First-principles data

wurtzite-stannite Cu2MgSiSe4, uniaxially strained by -1.2% along [010] by DFT (PBEsol) → calculated smallest direct gap 0.885 eV